First-principles data

We ran optPBE-vdW on monoclinic SnVHf$_2$S$_8$ in #10 and found that its calculated energy of the lowest unoccupied state relative to the highest occupied state is 0.000 eV.